First-principles data

formula & symmetry & system & method & remark & ordinary weak-field Hall coefficient at 295 K (negative if electron-like) (field along a) [×10⁻¹⁰ m³/C] & ordinary weak-field Hall coefficient at 295 K (negative if electron-like) (field along c) [×10⁻¹⁰ m³/C] & ordinary weak-field Hall coefficient at 295 K (negative if electron-like) (averaged over directions) [×10⁻¹⁰ m³/C] \\
\hline
Ag$_2$Ba & P6/mmm & structure optimized with r2SCAN & r²SCAN + spin-orbit coupling + Boltzmann transport with a constant relaxation time & the same calculation in r2SCAN missed its lab check on Hall coefficients for a constant mean free path & -4.36 & -4.82 & -4.51 \\